Computed values

We ran DFT (r2SCAN) on Hf3SnO8 (space group P-43m) and found that its density is 9.899 g/cm³, its mean distance to the nearest neighbour is 2.055 Å, its lattice constant a is 5.082 Å and its mean distance from the Sn site to its 4 nearest neighbours is 1.974 Å.

We ran evGW0@r2SCAN on Tl2PtBr2Cl4 (space group I4/mmm) and found that its calculated band gap is 3.46 eV.